Crystal	Space group	System	Theory	Remark	Result
TlIn	#166	-	LAK	doubtful	density of states within about 0.4 eV of the Fermi level 0.669 states/eV per atom
LuRu$_{2}$Si$_{2}$	#139	Ru$_{Lu}^{×}$, 25-atom supercell	DFT (LDA)	-	density of states within about 0.4 eV of the Fermi level 0.527 states/eV per atom
PbSi3	R3m	As substituting for Si (next to 3 Pb and 1 Si), 8.33% As	DFT-PBE	-	density of states within about 0.4 eV of the Fermi level 0.233 states/eV per atom
WMo$_{3}$N$_{4}$	#187	-	PW91	-	density of states within about 0.4 eV of the Fermi level 0.410 states/eV per atom
Al$_{4}$N$_{3}$P	#156	C$_{N}$ (site 3 of 3), 16.7% C doping	PBE+D3(BJ)	-	density of states within about 0.4 eV of the Fermi level 0.105 states/eV per atom
Zr2S3Te	P3m1	Sb substituting for S (site 1 of 3), under +3% of biaxial strain in the (0001) plane (on the ordered crystal's own axes), 1 in 12	PBE+D3(BJ)	doubtful: the average over energy may be far from the value at the Fermi level itself, and can even change the other way	density of states within about 0.4 eV of the Fermi level 0.424 states/eV per atom
SrAuSi$_{3}$	#107	with +0.75% equibiaxial strain parallel to (001) in the ordered crystal's frame	DFT-r2SCAN	-	density of states within about 0.4 eV of the Fermi level 0.236 states/eV per atom
Ni$_{3}$PtSi$_{4}$	#6	Ag$_{Ni}$ (site 2 of 3), 1 in every 12 substituted	DFT-PBEsol	-	density of states within about 0.4 eV of the Fermi level 0.298 states/eV per atom
CSi$_{5}$	#156	B$_{Si}$ (site 2 of 5), 1 in every 20 substituted	DFT-r2SCAN	-	density of states within about 0.4 eV of the Fermi level 0.098 states/eV per atom
InAlAsSb	#160	Si$_{As}$, 25% Si doping	revTPSS	-	density of states within about 0.4 eV of the Fermi level 0.460 states/eV per atom
Pd$_{2}$Si	#157	Zn$_{Si}$ (site 2 of 2), 1 in every 9 substituted	r2SCAN+rVV10	-	density of states within about 0.4 eV of the Fermi level 0.285 states/eV per atom
Si$_{2}$CGe	#156	-	DFT (LDA)	-	density of states within about 0.4 eV of the Fermi level 0.153 states/eV per atom
Ti3IrSi4	Pm	Ge substituting for Si (site 2 of 4), 6.25% Ge	vdW-DF	doubtful: the average over energy may be far from the value at the Fermi level itself, and can even change the other way	density of states within about 0.4 eV of the Fermi level 0.555 states/eV per atom
ReHf₂WSe₈	Pmm2	-	PBE+D3(BJ)	-	density of states within about 0.4 eV of the Fermi level 0.426 states/eV per atom
rock-salt TiN	Fm-3m	neutral Ti vacancy, 32-atom cell	DFT-r2SCAN	-	density of states within about 0.4 eV of the Fermi level 0.418 states/eV per atom
Ag$_{3}$AsS$_{4}$	#215	Bi$_{As}$, 1 in every 4 substituted	DFT (LDA)	doubtful	density of states within about 0.4 eV of the Fermi level 0.302 states/eV per atom
fluorite-type NbH$_{2}$	-	V$_{H}^{×}$, 48-atom supercell	DFT-PBEsol	-	density of states within about 0.4 eV of the Fermi level 0.350 states/eV per atom
LaRu$_{2}$Si$_{2}$	#139	-	rev-vdW-DF2	-	density of states within about 0.4 eV of the Fermi level 0.470 states/eV per atom
FeCoB$_{2}$	#31	Co$_{Fe}^{×}$, 32-atom supercell	DFT-PBEsol	-	density of states within about 0.4 eV of the Fermi level 0.668 states/eV per atom; spin polarisation near the Fermi level -47.89 %; net spin moment of the cell 7.229 μB; largest spin moment on one atom 1.084 μB
GaAlNAs	#156	-	DFT-PBEsol	doubtful	density of states within about 0.4 eV of the Fermi level 0.095 states/eV per atom
TaW$_{2}$Mo$_{2}$C$_{5}$	#156	Mn$_{W}$ (site 1 of 2), 25% Mn doping	r2SCAN+SOC	-	density of states within about 0.4 eV of the Fermi level 0.328 states/eV per atom
Ta3NbC4	I4/mmm	-	DFT-PBEsol	-	density of states within about 0.4 eV of the Fermi level 0.321 states/eV per atom
Ga$_{3}$AsSb$_{2}$	#156	-	DFT (LDA)	doubtful	density of states within about 0.4 eV of the Fermi level 0.045 states/eV per atom
SnGeSi	#156	-	DFT-PBEsol	-	density of states within about 0.4 eV of the Fermi level 0.056 states/eV per atom
Re$_{2}$C	#194	P$_{C}$, 1 in every 8 substituted	DFT-r2SCAN	-	density of states within about 0.4 eV of the Fermi level 0.261 states/eV per atom
HfZr$_{2}$AlC$_{4}$	#47	-	DFT (LDA)	-	density of states within about 0.4 eV of the Fermi level 0.369 states/eV per atom
V2H	I41/amd	Ni substituting for V, 12.5% Ni	DFT-PBEsol	-	density of states within about 0.4 eV of the Fermi level 0.687 states/eV per atom
Hf$_{2}$Zr$_{3}$N$_{5}$	#166	-	DFT-PBEsol	-	density of states within about 0.4 eV of the Fermi level 0.316 states/eV per atom
HfZr3Nb4N8	P-6m2	-	DFT (LDA)	-	density of states within about 0.4 eV of the Fermi level 0.379 states/eV per atom
tetragonal O₆RuSnSr₂	I4/m	Ga-on-Ru substitution, 1/4 substitution	DFT-PBE	doubtful	density of states within about 0.4 eV of the Fermi level 0.228 states/eV per atom; spin polarisation near the Fermi level -86.25 %
MnP-type PtGe(010) surface	#62	thickness t = 3.7 Å	WC	-	density of states within about 0.4 eV of the Fermi level 0.364 states/eV per atom
Li4Rh2ZnPb	R3m	-	DFT-PBEsol	-	density of states within about 0.4 eV of the Fermi level 0.340 states/eV per atom